Formula & Symmetry & System & Theory & Remark & Result \\
\hline
C vacancy with added 4 H near the interface of SiO2 on the polar faces of 4H-SiC & - & 3.8 Å deep in 4H-SiC, interface 1, Si-face (0001) 4H-SiC/SiO₂ & HSE06 & one site in one model & net spin moment (charge state 0) 0.00 μB \\
gas-phase ligand exchange MoHCp(CO)3 + Al(CH3)3 → Mo(CH3)Cp(CO)3 + AlH(CH3)2 & - & - & ωB97M-V//ωB97X-D3(BJ) & - & Eckart tunneling factor at the highest transition state (100 °C) 1.1; Eckart tunneling factor at the highest transition state (200 °C) 1; Eckart tunneling factor at the highest transition state (300 °C) 1; Eckart tunneling factor at the highest transition state (400 °C) 1 \\
clean W(110) & - & band of the W-O stretch of O bonded to Mo and W (mixed with the Mo-O stretch of O bonded to Mo and W; one mode per cell) at the reacting site after the step MoO2Cl2 → MoOCl2* + O*, 1.1 nm² surface cell & r²SCAN+rVV10 & the product may have lower forms & mean length of the stretching bonds 1.940 Å; Cartesian force constant between the bond's two atoms (along the bond) 10.6 eV/Å²; share of the named motion in the band 57 % \\
gaseous Sb(OH)(OiPr) & - & name: hydroxo(isopropoxo)antimony & ωB97M-V//ωB97X-D3(BJ) & not checked against measurements & adiabatic electron affinity 1.19 eV \\
elemental silicon-I & - & complex formed by a Ga substitutional and a S substitutional, q = 0, S = 1/2, approximately C_3v symmetry & HSE06 & probably depends on the cell's size & net spin on all the Ga atoms 0.02 electrons; net spin on all the S atoms 0.04 electrons; net spin on all the Si atoms 0.93 electrons \\
MgO & Fm-3m & Al on Mg's site next to Sc on Mg's site, charge +1, spin 1/2, about C2v symmetry, nucleus: Sc with 6 O at 2.13 to 2.20 Å, part of the defect and with the most spin & DD-PBE0 on HSE06 geometries & not checked against measurements & quadrupole coupling eQVzz/h of ⁴⁵Sc 7.57 MHz \\
hydroxylated α-cristobalite SiO₂(101) (single silanols, 4.9 OH/nm²) & - & band of the rock of CH3 bonded to N (mixed with the antisymmetric deformation of CH3 bonded to N; the highest in wavenumber of 3 such; one mode per cell) at the reacting site before the step O-Hf(C5H5)(NMe2)(OH)* + H2O → O-Hf(C5H5)(OH)2* + HNMe2 (earlier: HfCp(NMe2)3 binds at O-H and loses NMe2 as HNMe2, then H2O replaces the grafted group's NMe2 with OH, releasing HNMe2), 1.6 nm² surface cell & rev-vdW-DF2 & not checked against measurements & infrared intensity (per cell, field normal to the surface) 7.2 km/mol \\
the reaction RuH(PF3)2* → RuH(PF3)* + PF3* on Ru/Si-terminated CsCl-type RuSi(110) precovered with 12.3 Si per nm² & - & 0.97 nm² cell & RPBE//rev-vdW-DF2 & the surface itself rearranges & activation barrier from the adsorbed reactant 1.06 eV; reverse activation barrier from the separately adsorbed products 0.59 eV; energy of the transition state less that on the clean surface, both relative to the gas -0.51 eV \\
single substitutional Ir impurity in the surface plane of Mo(100) & - & - & rev-vdW-DF2 & - & height of Ir above the clean surface's top atoms -0.12 Å; displacement of Ir from the lattice site 0.25 Å; distance from Ir to the nearest Mo 2.63 Å; Bader charge of Ir -1.03 e; largest displacement of a host atom 0.30 Å \\
amorphous SiO2 on monolayer MoS2 & - & S atom (bonded to 3 Mo at 2.35 to 2.36 Å; 1.0 Å from the defect's centre; 1.8 Å into the monolayer MoS2 from the interface) at an S vacancy (charge +1; spin moment 1 μB; 1.5 Å into the monolayer MoS2 from the interface) in a stack & HSE06 ΔSCF on HSE06+D3(BJ) geometries & atoms' shifts narrowly missed their lab check; one small model of the interface; the mean of any spin-split line; includes a wider rearrangement of the stack; atoms move off their sites & core-level S 2p binding-energy shift (relative to the mean line inside the monolayer MoS2 without the defect) 0.27 eV \\
amorphous LaAlO3 & - & reaction La-O + H2 → La-H + H-O of one molecule with one La-O bond, at one 2.68 Å bond picked as typical, with the attacked La bonded to 6 O, and the leaving O to 1 Al and 3 La at angles of 92°, 100° and 141° to the bond & PBE0-D3(BJ) on r²SCAN+rVV10 geometries & a learned potential made the glass; the attacked bond doesn't fully break & theoretical gap of the cell at Γ (at the transition state) 5.21 eV; theoretical gap of the cell at Γ (in the product) 5.24 eV \\
H diffusion along the coincidence interface of Ru(0001) with two sheets of graphene & - & near-coincidence match of 13:16 surface cells, in-plane rotation 13.9°, misfit accommodated by straining graphene -1% and -1% & RPBE+D4 & the same calculation in r2SCAN missed its lab check; an idealized interface; its electronic state is unsure; its dispersion energy is unsure & segregation energy from its most stable site in bulk Ru (negative if bound) -0.32 eV \\
a-Si₂N₂O (1.7 NH₂ nm⁻², 3.4 OH nm⁻², 3.4 NH nm⁻²) & - & etch step (*O)SiF3 + HCl(g) → *OH + SiClF3(g) (HCl breaking the last Si-O back bond; once the site has reacted with 2 HF; the site also has a dative bond to *NH2), the Si atom with initial neighbours F 1.64 Å, F 1.64 Å, F 1.67 Å, N 1.75 Å, O 1.77 Å, cleaving its 1.77 Å bond, 1.18 nm² slab cell & RPBE//r²SCAN+rVV10 & not checked against measurements; one patch of a glass that a learned potential made; one site of one small amorphous model; the reference surface relaxed to a lower form; the surface is metastable, as it has a lower form & reaction energy (from the separated reactants to the separated products, at the best site found) -0.83 eV \\
N(CH3)2 adsorbed on Si-terminated Mo3Si(110) precovered with 14.8 N per nm² & - & 1.35 nm² cell & rev-vdW-DF2 & the surface itself rearranges; the layer rearranges into a lower form than its reference; the layer has a lower arrangement that the search missed; may include a further rebuilding of the surface & shortest bond from adsorbate N to surface Si 1.69 Å; C-H bond length within the adsorbate 1.10 Å; C-N bond length within the adsorbate 1.46 Å \\
aqueous complexation of [Mn(C₂H₇NO)(H₂O)₄]²⁺ by C₂H₇NO yielding [Mn(C₂H₇NO)₂(H₂O)₂]²⁺ + 2 H₂O & - & ligand, in any protonation state: ethanolamine & ωB97M-V/SMD//B3LYP-D4 with no outer waters & this method missed its lab check; the method's mean absolute error on like measurements is 9.3 log units & log10 of the binding constant at 25 °C 4.1; standard Gibbs energy of reaction at 25 °C -23.5 kJ/mol \\
reaction Al(N(CH3)2)3* → Al(N(CH3)2)2* + N(CH3)2* on Al-terminated RuAl(100) precovered with 1.9 tmm per nm² & - & 1.61 nm² cell, tmm: trimethylenemethane & harmonic transition-state theory on RPBE//rev-vdW-DF2 & may be too fast, as any rise to the separated fragments isn't counted & log10 of the reaction probability per collision from the gas (300 °C, if the layer doesn't block it) -16.5 \\
amorphous Ga-Zn oxide (Ga:Zn = 1:5) & - & Zn atom (bonded to 4 O; 3.83 Å from the defect) at an O vacancy (charge 0; the missing O was bonded to 1 Ga and 3 Zn; nearest metals Ga at 1.4 Å, Zn at 1.7 Å, Zn at 2.0 Å, Zn at 2.3 Å and Zn at 3.4 Å) & r²SCAN & such values missed their lab check; a learned potential made the glass & quadrupole coupling C_Q of ⁶⁷Zn 16.8 MHz; field-gradient asymmetry η 0.43 \\
gallium zinc oxide (amorphous, 1 Ga per 1 Zn) & - & O atom (bonded to 2 Ga and 1 Zn; 3.50 Å from the defect) at an O vacancy with one H 2.2 Å away (charge -1; as H on metal; the missing O was bonded to 1 Ga and 3 Zn; the metals nearest to the vacant site are Zn at 1.5 Å, Zn at 1.9 Å, Zn at 2.1 Å, Ga at 2.3 Å and Ga at 3.4 Å) & LAK on r²SCAN geometries & such values missed their lab check; a learned potential made the glass; the structure isn't a minimum in HSE06; metals trap two of the electrons & quadrupole coupling C_Q of ¹⁷O 5.44 MHz \\
rhombohedral BaTiO3 & R3m & interstitial Si, in the growth that favours it most, with chemical potentials relative to the elements of -0.38 eV for Si & r²SCAN with HSE06 band edges & a lower state may be missing; not checked against measurements & formation energy with Fermi level at valence band top (charge +4) -7.80 eV; formation energy with Fermi level at valence band top (charge +2) -2.15 eV; formation energy with Fermi level in mid gap 0.12 eV \\
a (110) superlattice of perovskite BaTiO3 and CaTiO3 & - & 1 and 1 cation planes in turn, stress-free, space group Amm2, pseudocubic axes a ≤ b & GGA-PBEsol & not checked against measurements; functionals give different forms of the perovskite cell & mean polar displacement of Ti along a 0.000 Å; mean polar displacement of Ti along b 0.330 Å; mean polar displacement of Ti along c 0.000 Å \\
excess carbon atom in a-Al₆₀Ti₄₀ & - & in one cell, at the most stable site, with nearby atoms Ti 2.00, Ti 2.03, Al 2.14, Ti 2.15, Ti 2.18, Ti 2.25 Å away & r²SCAN & a learned potential made the glass & vibrational frequency of C in the fixed host (lowest of three modes) 435 cm⁻¹; vibrational frequency of C in the fixed host (middle of three modes) 486 cm⁻¹; vibrational frequency of C in the fixed host (highest of three modes) 680 cm⁻¹ \\
tetragonal germanium(IV) oxide & - & complex formed by an As substitutional on Ge and an As substitutional on Ge, charge +1, spin 1/2, about C2v symmetry, nucleus: O with 2 Ge at 1.87 to 1.88 Å and 1 As at 1.94 Å, 1.94 Å from the atom with the most spin, mean of 2 alike & HSE06 & this charge is never the stable one & net p spin on the atom (in its PAW sphere) 0.056 electrons \\
Ruddlesden-Popper Sr₄Ti₃O₁₀ supercell (2 f.u.) containing 2 La on the Sr sublattice and 2 Sc on the Ti sublattice & - & lowest-energy ordering found, stress-free, space group P1, RP reference cell with a ≤ b & LDA & not checked against measurements; the Ruddlesden-Popper cell can't hold tilts that may lower it & lattice constant a 3.875 Å; lattice constant b 3.881 Å; lattice constant c 28.220 Å; volume per formula unit 212.19 Å³; mean bond angle at the anions that join octahedra 163.6 degrees; largest deviation of a cell angle from 90° 0.3 degrees \\
gaseous MgCp(NHtBu) & - & name: (tert-butylamido)(cyclopentadienyl)magnesium & ωB97M-V//ωB97X-D3(BJ) & - & change in the cation's energy on relaxing from the neutral's geometry -0.25 eV \\
clean Rh(111) & - & surface Rh atom (bonded to 9 Rh, and to Al of the adsorbate; level with the adsorbate-free surface's top heavy atom) beside the adsorbed product of the step AlMe3 → AlMe2* + Me*, θ = 1.01 nm⁻² & RPBE ΔSCF on r²SCAN+rVV10 geometries & its lab check passed, but had no case like this; the product may have lower forms & core-level Rh 3d5/2 binding energy (from the Fermi level, calibrated to one measured line) 306.85 eV; core-level Rh 3d5/2 binding-energy shift (relative to the substrate's own line) -0.37 eV \\
wurtzite-structure ZnO containing 4.17 at.% sodium and 4.17 at.% boron relative to total cations & - & 0 GPa, one Zn₄₄Na₂B₂O₄₈ quasirandom supercell, lowest of the unconstrained ferroelectric switching paths found, 48 formula units & LDA & not checked against measurements & switching barrier 56.8 meV per formula unit \\
aqueous oxidation of the Si-H bond of SiH(CH3)2-H (a cluster model of hydrogen-rich SiC or SiCO) by HO2⁻ & - & with 3 more explicit water molecules and 1 mol dm⁻³ etchant, oxidation in more than one step, not the most favourable route found & DLPNO-CCSD(T)/CBS//B3LYP-D4 plus ωB97M-V/SMD solvation & this method missed its lab check & Gibbs energy barrier at 25 °C (largest rise from the reactants or any minimum reached first) 73.9 kJ/mol \\
indium zinc oxide (amorphous, 2 In per 1 Zn) & - & O atom (bonded to 4 In at 2.07 to 2.29 Å), quenched sample no. 3, free of defects & HSE06 on r²SCAN geometries & such values missed their lab check; a learned potential made the glass & quadrupole coupling C_Q of ¹⁷O -2.61 MHz \\
carbon-doped InSb (F-43m) with a dopant concentration of 2.3×10²⁰ atoms/cm³ (1.56% of the antimony replaced) & - & neutral dopants in a periodic supercell, lattice constants fixed at the undoped r2SCAN+rVV10 values, without SOC & LAK on r²SCAN geometries & the same calculation in HSE06 missed its lab check & rise of the absorption edge 0.123 eV; optical effective mass of the holes 0.380 m_e; unscreened plasma energy 0.905 eV \\
cubic yttrium sesquioxide & Ia3̄, #206 & Mn substitutional on Y, Y site with 6 O ligands, mean bond length 2.28 Å, net spin moment 4 μB when the charge is +2 and 3 μB when it is +1 & HISS & the same atoms are lower as another defect; the carrier changes its orbital on the way; the host also self-traps holes; such barriers missed their lab check, and real ones can be far lower & classical capture barrier from the configuration-coordinate curves (hole capture at charge +1) 0.10 eV; Marcus capture barrier (hole capture at charge +1) 0.09 eV \\
amorphous In-Ga oxide (In:Ga = 3:1) & - & O atom (bonded to 4 In; 2.94 Å from the defect) at an O vacancy (charge 0; the missing O was bonded to 4 In; nearest metals In at 1.7 Å, In at 2.2 Å, In at 2.4 Å, In at 2.8 Å and In at 3.3 Å) & HSE06 on r²SCAN geometries & such values missed their lab check; a learned potential made the glass; it may ionize in a larger cell & quadrupole coupling C_Q of ¹⁷O 2.25 MHz \\
wurtzite aluminium nitride & - & complex formed by a Zn substitutional on Al and the H interstitial, total magnetic moment 1 μB for q = +1 and 0 μB for q = 0 & HSE06 & - & transition level above valence band (+1/0) 0.09 eV; transition level below conduction band (+1/0) 5.50 eV \\